{"compound": "tetragonal La2Sc2Sb2P", "space_group": "I4/mmm, #139", "method": "PET-OMat-S (machine-learned potential)", "lowest ω_opt(Γ) (< 0 if imaginary) [cm-1]": 58.98}